- orthorhombic CsTe4 (Pbcm): diffusion Monte Carlo on cohesion (with LDA's fixed nodes, against r2SCAN+rVV10) change in cohesive energy on going from DFT to diffusion QMC -0.13 eV per atom
- trigonal Pb2Bi2Po2S3 (P-3m1): r2SCAN+rVV10 net magnetic moment μ 0.00 Bohr magnetons per atom
- tetragonal NbV2O6 (P4_2/mnm): DFT (r2SCAN) theoretical VBM–CBM gap 0.00 eV
- Ni4TiGeO8 (F-43m): hybrid DFT (HSE06) theoretical lowest direct bandgap 4.24 eV, density 5.65 g/cm^3, energy above the convex hull of competing phases 1 meV per atom
- wurtz-stannite Cu2MnSiSe4: DFT (r2SCAN) formation energy from the elements -0.51 eV per atom
- AgScSe2 (P-3m1): HSE06+D3 volume 20.7 A^3/atom
- monoclinic Ca2Sn3O8 (C2/m): HSE06 with spin-orbit coupling difference between the direct and fundamental band gaps (HSE06+SOC) 0.28 eV, spin–orbit lowering of the HSE06 gap Eg 0.00 eV
- rock-salt SrTe (Fm-3m): r2SCAN+rVV10 bulk modulus 37 GPa [lab value: bulk modulus = 40 GPa]
- hexagonal ScMoSi(21-31) slab (P-62m): DFT (r2SCAN) surface formation energy 2.10 J m-2
- CaTi2Ir2 (I4/mmm): r2SCAN+DMFT at 600 K with a fixed double counting, paramagnetic charge gap of the paramagnetic DMFT solution 0.0 eV, DMFT mass enhancement 1.10, Sommerfeld coefficient γ per formula unit from DMFT 10.3 mJ/(mol K²), equal-time local moment from DMFT 1.559 μ_B, DMFT persistent local moment 0.11 μ_B
- monoclinic Ba6N3H2Br (C2/m): DFT (r2SCAN) bulk modulus 37 GPa
- Er2Re3Co (P63/mmc): DFT (r2SCAN) formation energy from the elements -0.25 eV per atom
- Ti3InN (Pm-3m): DFT (r2SCAN) maximum local moment m_max 0.38 μ_B, magnetization 0.00 T, absolute spin polarisation at the Fermi level 0.00 %, E(lowest non-FM order) − E(FM) -14 meV per magnetic atom
- monoclinic In3AsTe3 (Cm): r2SCAN+rVV10 formation energy from the elements -0.39 eV per atom
- orthorhombic MgInGaO4 (Imma): DFT (r2SCAN) density 5.74 g/cm^3, energy above the convex hull of competing phases 41 meV per atom, cohesive energy of the solid 4.86 eV per atom
- monoclinic Ce2AlVO6 (P2_1/c), U: 5, valence: 3: r2SCAN+U, with Ce³⁺ and U = 5 eV uppermost filled 4f level position calculated with r2SCAN + Hubbard U -2.0 eV, lowest-lying empty 4f level position calculated with r2SCAN + Hubbard U 3.8 eV
- cubic Ca2FeH6 (Fm-3m): hybrid DFT (HSE06) theoretical VBM–CBM gap 3.91 eV
- tetragonal CeSiO4 (I4_1/amd): DFT (r2SCAN) density 5.06 g/cm^3, energy above the convex hull of competing phases 22 meV per atom, cohesive energy of the solid 6.68 eV per atom
- Ba3In2O6 (I4/mmm): hybrid DFT (HSE06) K_HSE06 99.8 GPa, shear modulus calculated with the HSE06 hybrid functional 40 GPa, Young's modulus E from the HSE06 hybrid functional 107 GPa
- monoclinic CaSi7N10 (Pc): DFT (r2SCAN) net magnetic moment μ 0.00 Bohr magnetons per atom
- tetragonal Fe13Co3(2 0 1) slab (P4/mmm): DFT (r2SCAN) surface formation energy 2.70 J m-2
- orthorhombic NbNiGe (Pnma): DFT (r2SCAN) density 8.78 g/cm^3, energy above the convex hull of competing phases -99 meV per atom, cohesive energy of the solid 5.50 eV per atom, N(EF) 0.54 per eV per atom
- anti-Ruddlesden-Popper Ba4Sb2O(1 0 1) slab (I4/mmm): DFT (r2SCAN) surface formation energy 0.51 J m-2
- SrCaGe (Pnma): derived from r2SCAN and from the RPA on formation and cohesion (on r2SCAN's orbitals) RPA–DFT formation energy discrepancy 0.058 eV per atom